Simulation summary

With r2SCAN, we obtain for an O atom (bonded to 1 In and 2 Ga; 2.83 Å from the defect) at an O vacancy holding one H (charge +1; as H on metal; the missing O was bonded to 1 Ga and 2 Zn; nearest metals Ga at 1.7 Å, Zn at 2.0 Å, Ga at 3.0 Å, Zn at 3.1 Å and Ga at 3.7 Å) in low-density amorphous InGaZnO4 (5.53 g/cm³) (remark: not checked against measurements; a learned potential made the glass; without the cell's charged background, about 0.2 eV higher per unit of positive charge; with the core hole its sign may differ) a ΔE_B(O 1s, initial state) with respect to the pristine-film O average of 0.56 eV and an initial-state chemical shift of the O 1s XPS binding energy from the same atom's defect-free value of 0.10 eV.